crystal; symmetry; system; functional; remark; result
bare W(110); -; ordered monolayer of the thiol C12H10S (R-SH → RS* + ½ H2, R = biphenyl-4-yl), 4.04 molecules per nm², 2 per cell; optB88-vdW on rev-vdW-DF2 geometries; "this kind of calculation missed its lab check; such changes were mostly too negative; noisy by about 0.05 eV"; work-function modification Δϕ due to the coating -1.62 eV
O vacancy in the near-interface region of crystalline monoclinic HfO₂(001) on amorphous SiO₂; -; 1.7 Å into the monoclinic HfO2 from interface 2, at a site bonded to 3 Hf, Fermi level at the VBM of monoclinic HfO2, against O2 molecules; HSE06; "one site in one model; not checked against measurements"; "formation energy for a defect charge of +1 2.54 eV; formation energy for a defect charge of 0 6.68 eV; formation energy for a defect charge of -1 12.26 eV; formation energy for a defect charge of -2 17.80 eV"
amorphous indium gallium zinc oxide with an atomic ratio of In:Ga:Zn = 2:1:2; -; "Ga atom (bonded to 4 O; 3.94 Å from the defect) at an O vacancy (charge 0; the missing O was bonded to 2 In and 2 Zn; nearest metals Zn at 1.6 Å, Zn at 1.7 Å, In at 1.9 Å, In at 2.6 Å and Ga at 3.4 Å)"; HSE06 on r2SCAN geometries; "such values missed their lab check; a learned potential made the glass"; ⁷¹Ga C_Q -9.5 MHz
the gas-phase reaction TiMe4 + H2O → TiMe3(OH) + CH4; -; -; ωB97M-V//PBE0-D3(BJ) in PySCF; "not checked against measurements; the barrier from the reactants' complex may be much higher"; one-step activation enthalpy at 298 K relative to the separated reactants 12.2 kJ mol⁻¹
amorphous indium gallium zinc oxide with an atomic ratio of In:Ga:Zn = 3:1:2; -; "In atom (bonded to 6 O; 3.01 Å from the defect) at interstitial H (charge -1; as H on metal; nearest metals In at 1.8 Å, In at 2.0 Å, In at 2.8 Å, In at 3.0 Å and In at 3.4 Å)"; r2SCAN; "such values missed their lab check, which had only other elements; a learned potential made the glass; usually not the lowest form at this charge; includes a lasting rearrangement of the glass"; "¹¹⁵In quadrupole coupling C_Q (eQV_zz/h) 172 MHz; quadrupolar asymmetry parameter ηQ 0.44"
hydroxylated monoclinic HfO2(001), with 7.6 bridging OH per nm², after replacing 7.6 OH per nm² by F; -; reaction OH(surface) + HF(g) → F(surface) + H2O(g), 1.05 nm² cell; RPBE//r2SCAN+rVV10; not checked against measurements; "coverage-averaged reaction energy, 0 → this coverage -0.49 eV; mean reaction energy between 5.7 nm⁻² and this coverage -0.45 eV"
HfZrO4; Pc; W on Hf's site next to a vacancy of Zr, an ordered alloy, in its lowest form at each charge; r2SCAN; "the supercell may bias an open shell's anisotropy; not checked against measurements"; "minimum principal component of the elastic dipole tensor, charge state -3, Fermi level at the valence band maximum (positive for expansion) 0.2 eV; middle of the three eigenvalues of the elastic dipole P, charge state q = -3, Fermi level pinned at the VBM, P > 0 for expansion 9.7 eV; elastic dipole tensor, max. principal value (q = -3, EF at VBM, > 0 for expansion) 12.3 eV"
Fe_i in amorphous SiO₂; -; charge q = +1, EF − E_VBM = Eg/2, mean of the per-cell minimum-energy sites; r2SCAN; "not checked against measurements; a learned potential made the glass"; "E_sol (ref. bulk Fe) 2.85 eV; E_sol (ref. free Fe atom) -1.77 eV"
gaseous BMe2(NMe2); -; name: (dimethylamino)dimethylborane; ωB97M-V//ωB97X-D3(BJ); not checked against measurements; IP_ad 8.38 eV
Ru_Mo defect 0.6 Å beneath the Si-terminated (110) surface of Mo₃Si; -; -; rev-vdW-DF2; -; "Ru height above the topmost atoms of the clean surface -0.66 angstrom; displacement Δr of Ru from its nominal lattice site 0.17 angstrom; r(Ru–nearest Si) 2.54 angstrom; r(Ru–nearest Mo) 2.54 angstrom; partial charge on Ru from Bader analysis -0.42 e; maximum host-atom displacement 0.06 angstrom"
initially bare NiSi(010), in the setting Pnma, whose b is the shortest axis, after adsorbing 28.3 H per nm²; -; reaction H(g) → H(surface), 1.13 nm² cell; rev-vdW-DF2//r2SCAN+rVV10; "not checked against measurements; a rebuilt layer, which a real surface needn't reach; the starting surface has a lower form"; coverage-averaged reaction energy, 0 → this coverage -2.51 eV
N on O's site in amorphous In-Ga-Zn oxide (In:Ga:Zn = 10:1:1); -; at an O site originally bonded to In at 2.15 Å, In at 2.15 Å, In at 2.21 Å, In at 2.21 Å; HISS; "a learned potential made the glass; not checked against measurements, and a related check on crystals missed; one site in one model"; "Ec − ε(1−/1+) 1.47 eV; ε(1−/1+) − Ev 1.51 eV"
hexagonal GaN; P6₃mc; wurtzite, uniaxial tension along [0001], all other stress components relaxed; RPBE; the same calculation in r2SCAN missed its lab check; ideal tensile strength (first maximum of the true stress) 26.1 GPa
Mo(110) bearing 0.9 terrace F per nm²; -; etch step *MoOF3 + *F → MoOF4(g) (the Mo is an adatom, and takes F from the terrace), 1.12 nm² supercell; r2SCAN+rVV10; other bonds change too; "interatomic Mo-F distance in the activated complex (bond made by the reaction) 2.41 angstrom; length of the shortest of 3 scissile Mo-F bonds in the transition-state geometry 2.20 angstrom; length of the longest of 3 scissile Mo-F bonds in the transition-state geometry 3.39 angstrom; lower-bound estimate of the imaginary harmonic frequency at the transition state 81 cm^-1"
bare TiN(100); -; Cl atom (bonded to Ti of the surface) of reacted SiCl4 (split into Cl3Si (on Ti) and Cl (on Ti)), coverage 0.86 per nm²; RPBE ΔSCF on r2SCAN+rVV10 geometries; "not checked against measurements; other products may be lower"; Cl 2p3/2 BE shift (after adding the work function of the surface without adsorbates, reference: Cl attached to Si in SiCl₄ vapor) -6.04 eV
gas-phase bond fission of ReO₃Br yielding ReO₂Br + O; -; -; ωB97M-V//ωB97X-D3(BJ); not checked against measurements; BDE(0 K) 5.70 eV